bare C54-phase TiSi₂(001), reaction Hf(NMe2)4 → Hf(NMe2)3* + NMe2* (Hf(NMe2)4 = tetrakis(dimethylamido)hafnium) at a full inhibitor layer of (dimethylamino)trimethylsilane (bound by SiMe3(NMe2) → SiC3H9* + C2H6N*; 1.3 per nm²), less one molecule per cell,, 10 Pa gas pressure, 1.57 nm² cell by transition-state theory on r2SCAN+rVV10 (remark: not checked against measurements; the slab has a lower form; with estimated vibrations) => Arrhenius activation energy of the reaction from the adsorbed state (250 °C) 0.62 eV, log10 of the rate constant of the reaction from the adsorbed state in s⁻¹ (250 °C) 7.1
bare cubic TaN(100), distorted, reaction Hf(NEtMe)4 → C12H31HfN4* + H* (by C-H scission, on the surface's metal atoms; Hf(NEtMe)4 = tetrakis(ethylmethylamido)hafnium), 1.54 nm² cell by RPBE//r2SCAN+rVV10 (remark: r2SCAN+rVV10 missed its lab check on barriers; a structure isn't fully relaxed; its electronic state is in doubt; the ideal slab's distortion is peculiar to this cell) => activation barrier (from the adsorbed state) 1.28 eV, transition-state energy (relative to the separated reactants) 1.70 eV
clean (111) facet of Cu, reaction [C6H6N]* + CoCp(CO)2 → C5H5* + [C6H6N]Co(CO)2 (CoCp(CO)2 = dicarbonyl(cyclopentadienyl)cobalt) at a full inhibitor layer of aniline (bound by aniline → C6H6N* + ½ H2; 5.4 per nm²), slab cell with a surface area of 1.48 nm² by r2SCAN+rVV10 (remark: not checked against measurements; the top may be a constrained point on the way into the layer) => transition-state energy (relative to the separated reactants) 5.90 eV
bare Ru(0001), triethylaluminium adsorbed on a full inhibitor layer of butanethiol (bound by BuSH → C4H9S* + ½ H2; 5.7 per nm²), 1.57 nm² cell by r2SCAN+rVV10 => shortest distance from the molecule's Al to an inhibitor's H 2.36 Å, height of the precursor's Al above the undisturbed layer's top heavy atom 2.7 Å, net Bader charge of the adsorbed molecule 0.00 e
clean (110) facet of W, reaction Hf(NMe2)4 → Hf(NMe2)3* + NMe2* (Hf(NMe2)4 = tetrakis(dimethylamido)hafnium) at a full inhibitor layer of phenylphosphonic acid (bound by PhPO3H2 → PC6H6O3* + ½ H2; 2.0 per nm²), slab cell with a surface area of 1.48 nm² by rev-vdW-DF2//r2SCAN+rVV10 (remark: not checked against measurements; from a constrained structure, not a true saddle) => transition-state energy (relative to the separated reactants) 1.55 eV, activation barrier (from the adsorbed state) 2.38 eV, shift of the transition-state energy by the inhibitor (inhibited less uninhibited surface, each at its best site) 4.55 eV
unpassivated a-HfO₂ slab without adsorbates, bis(ethylcyclopentadienyl)ruthenium adsorbed on a full inhibitor layer of (dimethylamino)trimethylsilane (bound by SiMe3(NMe2) → SiC3H9* + C2H6N*; 0.8 per nm²), 10 Pa gas pressure, 1.19 nm² cell by transition-state theory on rev-vdW-DF2//r2SCAN+rVV10 (remark: not checked against measurements; one patch of a glass that a learned potential made; with estimated vibrations) => log10 of the equilibrium fractional coverage by the intact molecule, ignoring reactions (250 °C) -6.2
amorphous Ta₂O₅ with an OH density of 4.7 nm⁻², functionalized through Mo(cht)(CO)₃ → Mo(cht)(CO)₂* + CO, cht = cycloheptatriene, H2 adsorbed, slab cell with a surface area of 1.27 nm² by rev-vdW-DF2//r2SCAN+rVV10 (remark: not checked against measurements; one patch of a glass that a learned potential made; the slab has a lower form) => molecular adsorption energy (negative if bound) -0.10 eV
clean TiN (100) facet, reaction [C6H4N3]* + Mo(CO)6 → [C6H4N3]Mo(CO)5* + CO at a full inhibitor layer of benzotriazole (bound by benzotriazole → C6H4N3* + ½ H2; 5.0 per nm²), 10 Pa gas pressure, 1.78 nm² cell by transition-state theory on rev-vdW-DF2//r2SCAN+rVV10 (remark: not checked against measurements; from a constrained structure, not a true saddle; the final products' energy is unknown; with estimated vibrations) => log10 of the net rate per site in s⁻¹, ignoring competing reactions (150 °C) -78.2, log10 of the net rate per site in s⁻¹, ignoring competing reactions (250 °C) -63.6, log10 of the net rate per site in s⁻¹, ignoring competing reactions (350 °C) -53.7
β-Si3N4(0001) with 6.0 OH and 6.0 NH per nm², carrying the product of O-H* + RuCpEt(CO)2 → O-Ru(C5H5)(CO)2* + C2H6, reaction Ru(C5H5)(CO)2* + H2 → RuH(CO)2* + CpH, 1.50 nm² cell by r2SCAN+rVV10 (remark: not checked against measurements; a lower path may exist; the slab has a lower form) => activation barrier (from the adsorbed state) 1.92 eV, transition-state energy (relative to the separated reactants) 1.84 eV
disordered RuO₂ layer on Ru(0001), with 3.8 OH per nm² (a model of ruthenium's native oxide), reaction HfCp(OMe)3 → Hf(OMe)3* + C5H5* (HfCp(OMe)3 = (cyclopentadienyl)trimethoxohafnium), 10 Pa gas pressure, 1.57 nm² cell by transition-state theory on rev-vdW-DF2//r2SCAN+rVV10 (remark: this method missed its lab check on sticking probabilities; a lower path may exist; includes a change of the surface's moments; includes a rearrangement of the surface; its electronic state is in doubt; one patch of a glass that a learned potential made; the product can fall back, so it assumes a further step that takes 1 s; with estimated vibrations) => log10 of the net rate per site in s⁻¹, ignoring competing reactions (150 °C) -5.5, log10 of the net rate per site in s⁻¹, ignoring competing reactions (250 °C) -3.1, log10 of the net rate per site in s⁻¹, ignoring competing reactions (350 °C) -4.2, log10 of the net rate per site in s⁻¹, ignoring competing reactions (450 °C) -6.2
(0001)-oriented wurtzite ZnO with a hydroxyl-terminated surface carrying 5.6 bridged OH groups/nm², reaction O-H* + HfCl4 → O-HfCl3* + HCl at a full inhibitor layer of (dimethylamino)trimethylsilane (bound by SiMe3(NMe2) + H* → SiC3H9* + C2H7N; 2.8 per nm²), 10 Pa gas pressure, 1.44 nm² cell by transition-state theory on rev-vdW-DF2//r2SCAN+rVV10 (remark: not checked against measurements; a surface atom is drawn up, over an unknown barrier; from a constrained structure, not a true saddle; other bonds change too; the polar slab has an unscreened field; the top may be a constrained point on the way into the layer; with estimated vibrations) => log10 of the rate constant of the reaction from the adsorbed state in s⁻¹ (250 °C) 4.6
clean (111) facet of Rh, reaction [C4H9S]* + Hf(NMe2)4 → NMe2* + [C4H9S]Hf(NMe2)3 (Hf(NMe2)4 = tetrakis(dimethylamido)hafnium) at a full inhibitor layer of butanethiol (bound by BuSH → C4H9S* + ½ H2; 7.0 per nm²), 10 Pa gas pressure, 0.99 nm² cell by transition-state theory on optB88-vdW//r2SCAN+rVV10 (remark: not checked against measurements; a surface atom is drawn up, over an unknown barrier; an inhibitor lifts off the surface, over an unknown barrier; from a constrained structure, not a true saddle; its electronic state is in doubt; r2SCAN+rVV10's magnetism here may be an artefact; the final products' energy is unknown; with estimated vibrations) => log10 of the net rate per site in s⁻¹, ignoring competing reactions (150 °C) -38.5, log10 of the net rate per site in s⁻¹, ignoring competing reactions (250 °C) -32.4, log10 of the net rate per site in s⁻¹, ignoring competing reactions (350 °C) -28.3
clean (111) facet of Pt, reaction [C4H9O3P]H* + HfCl4 → [C4H9O3P]HfCl3* + HCl at a full inhibitor layer of butylphosphonic acid (bound by BuPO3H2 → PC4H10O3* + ½ H2; 4.8 per nm²), slab cell with a surface area of 1.67 nm² by optB88-vdW//r2SCAN+rVV10 (remark: not checked against measurements) => reaction energy (from the separated reactants to the separated products) -0.12 eV
amorphous SiO₂ film surface with an areal OH density of 4.1/nm², TiI4 adsorbed on a full inhibitor layer of (dimethylamino)trimethylsilane (bound by SiMe3(NMe2) + H* → SiC3H9* + C2H7N; 2.8 per nm²), slab cell with a surface area of 1.45 nm² by optB88-vdW//r2SCAN+rVV10 (remark: not checked against measurements; one patch of a glass that a learned potential made; the slab has a lower form) => molecular adsorption energy (negative if bound) -0.64 eV
amorphous Al2O3 with 7.2 F per nm², reaction F* + HfCl4 → Cl* + HfFCl3 at a full inhibitor layer of aniline (bound by aniline → aniline*; 0.9 per nm²), 1.11 nm² cell by optB88-vdW//r2SCAN+rVV10 (remark: not checked against measurements; in the adsorbed product the ligand only bridges to the surface; one patch of a glass that a learned potential made; the slab has a lower form) => reaction energy (from the separated reactants to the adsorbed products) -1.29 eV
hydroxylated rutile SnO₂(110) (4.7 terminal and 4.7 bridging OH per nm²), MoCl5 adsorbed, slab cell with a surface area of 1.29 nm² by r2SCAN+rVV10 (remark: not checked against measurements; includes a surface proton's move; sensitive to the slab's thickness) => molecular adsorption energy (negative if bound) -2.03 eV